Simulation summary

DFT (LDA) run on cubic CaYPt2 (space group Fm-3m, cubic) finished: DOS within ~0.4 eV of EF = 0.434 states/eV per atom
DFT-r2SCAN run on Y2ScGa6 (space group P6/mmm), (10-10) surface, 19.0 Å film (remark: doubtful: it includes the strain energy of another functional's geometry) finished: specific surface energy = 1.16 J/m²
SevenNet-0 (machine-learned potential) run on tetragonal SrNiGe3 (space group I4mm, tetragonal), cobalt-on-nickel substitution, 1 out of 5 finished: substitution energy E_sub = 0.17 eV
DFT-PBEsol run on tetragonal In5AlSb6 (space group P-4m2, tetragonal), bismuth-on-antimony substitution (site 2 of 3), 1 out of 24 finished: substitution energy E_sub = 0.35 eV